Computed values

Task: estimate the LDA result for LaH2Br [R-3m, #166] (P = 6 GPa).
Answer: lowest zone-center optical phonon frequency (negative if imaginary) 51.30 cm-1

Q: What does PET-OMat-S (machine-learned potential) give for ZrAuIn [P63mc]?
A: The lowest zone-center optical phonon frequency (negative if imaginary) is 61.67 cm-1.

Q: What does r2SCAN give for Ta3P5 [Cmcm, #63] (under biaxial strain of +1.5% in the (010) plane)?
A: The lowest zone-center optical phonon frequency (negative if imaginary) is 29.46 cm-1.

Q: What does MACE-MPA-0 (machine-learned potential) give for Mo2W7 [P-3m1, #164]?
A: The lowest zone-center optical phonon frequency (negative if imaginary) is 108.7 cm-1.

Task: estimate the r²SCAN+D3(BJ) result for Lu2Hf2O5Se2 [I4/mmm, #139] (fixed La2Hf2O5Se2 cell).
Answer: lowest zone-center optical phonon frequency (negative if imaginary) 39.15 cm-1, average high-frequency dielectric constant 5.219, mean long-wavelength refractive index 2.285 and signed birefringence (nε − nω) -0.081

Task: estimate the r2SCAN result for InGa2N2As [P3m1, #156] (under biaxial strain of +1.2% in the (10-10) plane).
Answer: lowest zone-center optical phonon frequency (negative if imaginary) 61.92 cm-1

Q: What does PET-OMat-S (machine-learned potential) give for Nb3CrC4 [Pm-3m] (+2% biaxial strain in the (001) plane)?
A: The lowest zone-center optical phonon frequency (negative if imaginary) is 65.49 cm-1.

Task: estimate the r2SCAN result for ordered Mg0.25Cd0.75S0.5Se0.5 [R3m, #160] (+2% (0001) biaxial strain, out-of-plane dimension fixed).
Answer: lowest zone-center optical phonon frequency (negative if imaginary) 27.08 cm-1

Task: estimate the r2SCAN result for SrSb2SnO6 [R3] (+1.5% uniaxial strain along [0001]) (remark: doubtful).
Answer: lowest zone-center optical phonon frequency (negative if imaginary) 44.97 cm-1, average high-frequency dielectric constant 3.518, mean long-wavelength refractive index 1.876 and signed birefringence (nε − nω) -0.040

Task: estimate the r2SCAN result for TiZn2Al [P4/mmm, #123].
Answer: lowest zone-center optical phonon frequency (negative if imaginary) 152.6 cm-1

Q: What does PET-OMat-S (machine-learned potential) give for CuAgAl2Se2Te2 [P1, #1]?
A: The lowest zone-center optical phonon frequency (negative if imaginary) is 40.14 cm-1.

Q: What does WC give for stannite Cu2ZnGeTe4 (uniaxial strain ε = +1.5% along [100])?
A: The lowest zone-center optical phonon frequency (negative if imaginary) is 44.04 cm-1.

Task: estimate the r2SCAN result for ordered Al0.25In0.75P0.75Sb0.25 [Pm, #6] (uniaxial strain ε = -2.4% along [100]).
Answer: lowest zone-center optical phonon frequency (negative if imaginary) 49.11 cm-1

Q: What does PBEsol give for B2Al3P2As3 [R3m, #160]?
A: The lowest zone-center optical phonon frequency (negative if imaginary) is 54.55 cm-1, the directionally averaged lattice thermal conductivity κL at 300 K is 19.52 W/m-K, the lattice thermal conductivity κ⊥ (normal to c) at 300 K is 23.30 W/m-K and the orientation-averaged phonon thermal conductivity at 300 K for isotopically pure material is 19.63 W/m-K.

Q: What does HSE06 give for BeZnSe2 [Pmc21, #26]?
A: The lowest zone-center optical phonon frequency (negative if imaginary) is 64.09 cm-1.

Q: What does HSE06 give for W2Nb [Cmmm, #65] (fixed W2Re cell)?
A: The lowest zone-center optical phonon frequency (negative if imaginary) is 134.7 cm-1.